compound & system & functional & remark & result \\
\hline
HfO2(001) (monoclinic, fluorinated, bridging F: 7.6 nm⁻²) & C atom (bonded to 3 H and C; C-C 1.53 Å) of intact adsorbed ZnEt2, 0.95 nm⁻² coverage & PBEsol ΔSCF on r2SCAN+rVV10 geometries & its lab check passed, but had no case like this; one of several forms of this termination; the surface is metastable, as it has a lower form & C 1s core ionization energy (relative to the vacuum level of the surface with no adsorbate, calibrated using one experimental peak) 290.07 eV \\
NH2- and NH-covered beta-phase Si3N4(0001) (6.0 and 6.0 per nm², respectively) & C atom (in a molecule with no bond to the surface; bonded to O and Co; one of 6 alike) of intact adsorbed dicobalt hexacarbonyl tert-butylacetylene, 0.67 nm⁻² coverage & PBEsol ΔSCF on r2SCAN+rVV10 geometries & its lab check passed, but had no case like this; less sure, as electrons probably drifted into a level that the hole pulls down & C 1s core ionization energy (relative to the vacuum level of the surface with no adsorbate, calibrated using one experimental peak) 292.22 eV \\
Si0.5Ge0.5(100) with all dimers as OH–Si–Ge–H, alternating in orientation along the row & C atom (in C5H13AlO; bonded to 3 H and Al; one of 2 alike) of reacted AlMe2(OiPr) (turned into C5H14AlO2 (with OH from the slab, on Si)), 0.82 nm⁻² coverage & r2SCAN ΔSCF on r2SCAN+rVV10 geometries & its lab check passed, but had no case like this; one random arrangement of the alloy; other products may be lower & C 1s core ionization energy (relative to the vacuum level of the surface with no adsorbate, calibrated using one experimental peak) 287.81 eV \\
clean Ta(110) surface & C atom (in C3H9Si; bonded to 3 H and Si) of reacted SiHMe3 (split into C3H9Si (on Ta) and H (on Ta)), 0.81 nm⁻² coverage & PBEsol ΔSCF on r2SCAN+rVV10 geometries & its lab check passed, but had no case like this; other products may be lower & binding energy of the C 1s photoemission line (zero at the Fermi level, calibrated using one measured line) 283.88 eV \\
Ge(100)-(2×1) with one OH and one H coadsorbed on each dimer in a non-alternating arrangement along the row & C atom (in C2H5Zn; bonded to 3 H and C) of the adsorbed product of the step O-H* + ZnEt2 → O-ZnEt* + C2H6, 0.78 nm⁻² coverage & PBEsol ΔSCF on r2SCAN+rVV10 geometries & its lab check passed, but had no case like this; the product may have lower forms & C 1s core ionization energy (relative to the vacuum level of the surface with no adsorbate, calibrated using one experimental peak) 289.43 eV \\
p(2×2)-O/Pt(111) (0.25 ML, fcc hollow) & C atom (in C9H15Pt; bonded to H, 2 C and Pt, and to Pt of the surface) of the adsorbed product of the step Pt(MeCp)Me3 → C9H15Pt* + H* (Pt(MeCp)Me3 dissociates at a C-H bond of the ring's methyl), 0.94 nm⁻² coverage & PBEsol ΔSCF on r2SCAN+rVV10 geometries & its lab check passed, but had no case like this; the program warned about the relaxation's electronic state; the product may have lower forms & binding energy of the C 1s photoemission line (zero at the Fermi level, calibrated using one measured line) 284.23 eV \\
Ir(111), with a quarter layer of O in fcc hollows (2×2) & C atom (in C4CrO4; bonded to O and Cr, and to 2 Ir of the surface) of reacted Cr(CO)6 (split into C4CrO4 (on Ir), CO2 (with O from the slab, with no bond to the surface) and CO (on Ir)), coverage 0.98 per nm² & RPBE ΔSCF on r2SCAN+rVV10 geometries & its lab check passed, but had no case like this; other products may be lower & binding energy of the C 1s photoemission line (zero at the Fermi level, calibrated using one measured line) 285.59 eV \\
bare β-Ga2O3 (010) surface & C atom (in C6H18HfN3; bonded to 3 H and N; 2.4 Å above the adsorbate-free surface's top heavy atom) of the adsorbed product of the step Hf(NMe2)4 → Hf(NMe2)3* + NMe2*, 0.73 nm⁻² coverage & r2SCAN ΔSCF on r2SCAN+rVV10 geometries & its lab check passed, but had no case like this; the surface is metastable, as it has a lower form; the product may have lower forms & C 1s core ionization energy (relative to the vacuum level of the surface with no adsorbate, calibrated using one experimental peak) 291.21 eV \\
α-quartz SiO2(0001) with a geminal silanol surface concentration of 9.7 × 10¹⁴ cm⁻² & C atom (in C6H20AlN3; bonded to 3 H and N; C-N 1.45 Å) of reacted Al(NMe2)3 (turned into C6H20AlN3 (with H2 from the slab, on O)), 0.70 nm⁻² coverage & HSE06 ΔSCF on r2SCAN+rVV10 geometries & its lab check passed, but had no case like this; other products may be lower & C 1s core ionization energy (relative to the vacuum level of the surface with no adsorbate, calibrated using one experimental peak) 291.21 eV \\
bare NiSi(010), in the setting Pnma, whose b is the shortest axis & C atom (bonded to 3 H and Si; one of 2 alike) of intact adsorbed SiMe2Cl2, coverage 0.89 per nm² & r2SCAN ΔSCF on r2SCAN+rVV10 geometries & its lab check passed, but had no case like this; the thin slab distorts; the surface is metastable, as it has a lower form; at best metastable, as a reacted form is lower; the hole is probably overscreened in this small cell & binding energy of the C 1s photoemission line (zero at the Fermi level, calibrated using one measured line) 284.99 eV \\
bare Mo(110) & C atom (bonded to H and 2 C, and to 2 Mo of the surface) of intact adsorbed NiCp2, coverage 0.89 per nm² & PBEsol ΔSCF on r2SCAN+rVV10 geometries & its lab check passed, but had no case like this; partly dissociated, with a bond stretched by over 18%; at best metastable, as a reacted form is lower & binding energy of the C 1s photoemission line (zero at the Fermi level, calibrated using one measured line) 284.26 eV \\
clean Co(0001) surface & C atom (bonded to 2 H and C, and to 2 Co of the surface) of intact adsorbed AlEt3, 1.19 nm⁻² coverage & PBEsol ΔSCF on r2SCAN+rVV10 geometries & its lab check passed, but had no case like this; partly dissociated, with a bond stretched by over 18%; at best metastable, as a reacted form is lower & binding energy of the C 1s photoemission line (zero at the Fermi level, calibrated using one measured line) 284.28 eV \\
bare Si(100) p(2×2) surface with tilted dimers & C atom (bonded to 3 H and C) of intact adsorbed EtNH2, 0.85 nm⁻² coverage & PBEsol ΔSCF on r2SCAN+rVV10 geometries & - & C 1s core ionization energy (relative to the vacuum level of the surface with no adsorbate, calibrated using one experimental peak) 290.79 eV \\
clean Pd(111) surface & C atom (in C2H5; bonded to 3 H and C; one of 2 alike) of reacted AlEt3 (split into C2H5Al (on Pd) and 2 × C2H5 (on Pd)), 0.95 nm⁻² coverage & RPBE ΔSCF on r2SCAN+rVV10 geometries & its lab check passed, but had no case like this; other products may be lower & binding energy of the C 1s photoemission line (zero at the Fermi level, calibrated using one measured line) 283.96 eV \\
bare W(110) & C atom (bonded to H and 2 C, and to W of the surface; C-C 1.44 to 1.45 Å, C-surface W 2.52 Å; one of 2 alike) of intact adsorbed benzaldehyde, coverage 0.88 per nm² & RPBE ΔSCF on r2SCAN+rVV10 geometries & its lab check passed, but had no case like this & binding energy of the C 1s photoemission line (zero at the Fermi level, calibrated using one measured line) 284.70 eV \\
hydroxylated wurtzite ZnO(0001), with 5.6 bridging OH per nm² & C atom (bonded to 3 H and Si; one of 2 alike) of intact adsorbed SiMe2(NMe2)2, coverage 0.92 per nm² & PBEsol ΔSCF on r2SCAN+rVV10 geometries & its lab check passed, but had no case like this; the slab has an unscreened polarization field; the slab's own field lowers the top's lines by roughly 0.2 eV against the substrate's; a bond of the surface opens & C 1s core ionization energy (relative to the vacuum level of the surface with no adsorbate, calibrated using one experimental peak) 287.03 eV \\
anatase TiO2(001) hydroxylated to 4.7 terminal OH groups/nm² & C atom (in C11H19O2Ti; bonded to 3 H and O) of the adsorbed product of the step O-Ti(C5Me5)(OMe)2* + H2O → O-Ti(C5Me5)(OH)(OMe)* + MeOH (earlier: Ti(C5Me5)(OMe)3 binds at O-H and loses OMe as MeOH), 0.78 nm⁻² coverage & HSE06 ΔSCF on r2SCAN+rVV10 geometries & its lab check passed, but had no case like this; the real surface's full reconstruction is left out; the product may have lower forms & C 1s core ionization energy (relative to the vacuum level of the surface with no adsorbate, calibrated using one experimental peak) 291.82 eV \\
bare Cu2O(111) & C atom (bonded to H and 2 C, and to Cu of the surface) of intact adsorbed hexafluoroacetylacetone (enol), coverage 0.81 per nm² & HSE06 ΔSCF on r2SCAN+rVV10 geometries & its lab check passed, but had no case like this; another termination may be more stable; the surface is metastable, as it has a lower form; includes a rearrangement of the slab; at best metastable, as a reacted form is lower & C 1s core ionization energy (relative to the vacuum level of the surface with no adsorbate, calibrated using one experimental peak) 289.65 eV \\
a-Al2O3 functionalized with OH at 7.2 groups/nm² & C atom (in C2H6Al; bonded to 3 H and Al; one of 2 alike) of the adsorbed product of the step O-H* + AlMe3 → O-AlMe2* + CH4, 0.90 nm⁻² coverage & HSE06 ΔSCF on r2SCAN+rVV10 geometries & its lab check passed, but had no case like this; one small patch, and a learned potential made the glass; the surface is metastable, as it has a lower form; the product may have lower forms & C 1s core ionization energy (relative to the vacuum level of the surface with no adsorbate, calibrated using one experimental peak) 288.70 eV \\
O/TiN(111) (1 ML in bulk-continuation N sites, 1/3 of the O present as OH) & C atom (in C12H35HfN4; bonded to 3 H and C; one of 4 alike) of reacted Hf(NEtMe)4 (turned into C12H35HfN4 (with H3 from the slab, on O)), 0.62 nm⁻² coverage & PBEsol ΔSCF on r2SCAN+rVV10 geometries & its lab check passed, but had no case like this; an idealized termination; other products may be lower; the hole is probably overscreened in this small cell & binding energy of the C 1s photoemission line (zero at the Fermi level, calibrated using one measured line) 286.28 eV \\
Ru(0001) with 1 ML of H in fcc sites & C atom (in a molecule with no bond to the surface; bonded to H and 2 C; one of 5 alike) of intact adsorbed aniline, 0.99 nm⁻² coverage & RPBE ΔSCF on r2SCAN+rVV10 geometries & its lab check passed, but had no case like this & binding energy of the C 1s photoemission line (zero at the Fermi level, calibrated using one measured line) 283.84 eV \\
bare Rh(111) & C atom (in CH3; bonded to 3 H, and to 3 Rh of the surface; one of 2 alike) of the adsorbed product of the step AlMe2* → AlMe* + Me* (earlier: AlMe3 monomer dissociates at its bond to Me), coverage 1.01 per nm² & r2SCAN ΔSCF on r2SCAN+rVV10 geometries & its lab check passed, but had no case like this; the product may have lower forms & binding energy of the C 1s photoemission line (zero at the Fermi level, calibrated using one measured line) 284.04 eV \\
bare Cu(111) & C atom (bonded to 3 H and C; one of 3 alike) of intact adsorbed (3-aminopropyl)triethoxysilane, coverage 0.67 per nm² & RPBE ΔSCF on r2SCAN+rVV10 geometries & its lab check passed, but had no case like this & binding energy of the C 1s photoemission line (zero at the Fermi level, calibrated using one measured line) 284.74 eV \\
clean C54 TiSi2(001) surface & C atom (in C6H18N3Ti; bonded to 3 H and N; 2.9 Å above the adsorbate-free surface's top heavy atom) of reacted TiCp(NMe2)3 (split into C6H18N3Ti (on Si and Ti) and C5H5 (on Ti)), 0.64 nm⁻² coverage & r2SCAN ΔSCF on r2SCAN+rVV10 geometries & its lab check passed, but had no case like this; the thin slab distorts; the surface is metastable, as it has a lower form; other products may be lower & binding energy of the C 1s photoemission line (zero at the Fermi level, calibrated using one measured line) 286.05 eV \\